Simulation summary

Sc3CoIn2 in P4/mmm by DFT (r2SCAN) -> shear modulus of elasticity 45 GPa, elastic modulus (E) 115 GPa
terbium copper telluride TbCuTe2 in P3m1 by rev-vdW-DF2 -> volumetric mass density 7.08 g cm⁻³, E_hull (compound itself excluded from the hull) 48 meV/atom
molybdenum ruthenium phosphide MoRu3P2 in Pmn21, (001)-oriented surface by DFT (r2SCAN) -> γ_surf 2.40 J/m²
iridium(VI) oxide in R-3c by DFT (r2SCAN) -> shear modulus of elasticity 103 GPa, elastic modulus (E) 244 GPa
K4BaTa6Si4O26 in Amm2 by DFT (r2SCAN) -> magnetic moment per atom 0.00 μB per atom
barium tin iridium oxide Ba4Sn11IrO16 in P1 by DFT (r2SCAN) (remark: the magnetic order is undecided) -> magnetic moment per atom 0.03 μB per atom
niobium monophosphide in I41md, point defect N_i by DFT (r2SCAN) -> Eb of one added N atom -1.55 eV, partial atomic volume of a single added N atom 9.5 Å3, ΔM_tot of the cell on adding one N atom 0.00 μ_B
strontium lutetium selenide SrLu2Se4 in Pnma by DFT (r2SCAN) -> volumetric mass density 6.70 g cm⁻³, E_hull (compound itself excluded from the hull) -27 meV/atom, energy of cohesion 5.14 eV per atom; vs experiment: density 6.74 g/cm³ (CaFe2O4 type, X-ray density)
La6WO12 in R-3 by DFT (r2SCAN) -> minimum anti-site pair energy 1.76 eV
Ca2Ga2Se2S3 in P-3m1, (0001) surface by r2SCAN+rVV10 -> γ_surf 0.12 J/m²
AgAlTe2 in I-42d by an optimally tuned hybrid (PBE-based) -> tuned short-range exact-exchange admixture 34.5 %, mean-square spread of the Wannier orbital chosen for optimal tuning 3.11 Å²
monoclinic strontium monoaluminate by DD-RSH-CAM with spin-orbit coupling -> theoretical bandgap difference (lowest direct − fundamental, DD-RSH-CAM) 0.09 eV
Ba16FeGe15Si16 in R3 by r2SCANh -> mean atomic volume 26.6 A^3/atom
gallium aluminum phosphide GaAl2P3 in Cc by hybrid DFT (HSE06) -> theoretical band gap 2.29 eV
hafnium nickel germanide Hf4NiGe4 in C2/m, (11-2)-oriented surface, spin-restricted by DFT (r2SCAN) -> work function φ 4.40 eV
Ge2Te3 in P-31m by r2SCAN+rVV10 -> E_exf 22.2 meV Å⁻², single-layer E_vac − E_VBM (E_vac − EF for a metal) 5.107 eV, net sheet magnetisation of a free-standing layer 0 μB per nm², theoretical bandgap difference ΔEg (isolated layer minus bulk crystal) 0.00 eV, work function difference ΔΦ between the two faces of a free-standing layer 0.00 eV
molybdenum platinum silicide MoPt3Si4 in Pnma, (210)-oriented surface by DFT-PBEsol -> γ_surf 2.01 J/m²
hafnium titanium carbide Hf2Ti3C4 in C2/m, neutral point defect V_C, C-rich regime by DFT (r2SCAN) -> ΔEf 2.03 eV
C2N2Se in Cmce, point defect P_Se by the study of a defect (r2SCAN+rVV10, against HSE06's band edges) -> energy of formation of the defect with the Fermi energy at the gap centre, in the growth limit that favours it 1.51 eV
europium bromide Eu2Br5 in P21/m by r2SCAN+rVV10 -> volumetric mass density 5.32 g cm⁻³, E_hull (compound itself excluded from the hull) -75 meV/atom, energy of cohesion 3.87 eV per atom, DOS at EF 1.41 per eV per atom
palladium boride Pd4B in C2/c, (24-1)-oriented surface by DFT (r2SCAN) -> γ_surf 1.55 J/m²
P2O5 in Fdd2 by DFT (r2SCAN) -> E_f -2.11 eV per atom; vs experiment: formation enthalpy -3096 kJ/mol for P4O10, or -2.292 eV/atom (orthorhombic, 298 K)
CdSnAsP in I212121, interstitial H by r2SCAN+rVV10, against HSE06's band edges -> formation energy of H_i⁺ at the VBM 0.68 eV
manganic phosphate in Pnma by r2SCAN+U -> theoretical band gap 1.49 eV